BaZn2O3 (011) (space group Immm)
functional: r²SCAN
remark: on (011), with the saddle 1.01 eV below the gas
activation energy for H2O dissociation from the gas phase (this run's DFT functional): 0.00 eV